First-principles data

According to MACE-MPA-0 (machine-learned potential), ZrHf$_5$Se$_3$ (#146) (in the Hf$_5$ZrS$_3$ lattice) has a bulk modulus of 226 GPa. At the HSE12s level, Co$_3$Si (#221) (ferromagnetic) shows a density of states within about 0.4 eV of the Fermi level of 0.188 states/eV per atom, a spin polarisation near the Fermi level of 30.88 % and a largest spin moment on one atom of 1.725 μB. At the HSE06 level, vacancy-ordered double perovskite PtCs$_2$Cl$_6$ (+1.6% [110] uniaxial strain, lateral dimensions fixed) (remark: doubtful) shows an electron effective mass of 0.82 m_e. At the PBEsol level, Mg$_2$GeTe$_4$ (#121) shows an electron effective mass of 0.56 m_e. According to optB86b-vdW, NiAgPd2In2 (P3m1) (-2% biaxial strain in the (11-20) plane) has a density of states within about 0.2 eV of the Fermi level of 0.433 states/eV per atom. According to PBEsol, Fr$_3$HI$_2$ (#164) has a shear modulus (Hill average) of 4.15 GPa, a Young's modulus (Hill average) of 10.72 GPa, an elastic constant C11 of 12.00 GPa, an elastic constant C12 of 5.63 GPa and an elastic constant C13 of 7.17 GPa. At the PBEsol+U level, 3R-ScAgO$_2$ shows a hole mass (harmonic mean over directions) of 0.625 m_e, a shear modulus (Hill average) of 40.36 GPa, a Young's modulus (Hill average) of 110.3 GPa, an elastic constant C11 of 211.9 GPa and an elastic constant C12 of 69.36 GPa. According to PBEsol, Y4Hf2As5P (Cm) (+2.4% uniaxial strain along [010], other dimensions held) has a density of states within about 0.4 eV of the Fermi level of 0.290 states/eV per atom, an energy relative to the unstrained cell of 6.694 meV/atom and a uniaxial stress, positive in tension of 4.098 GPa.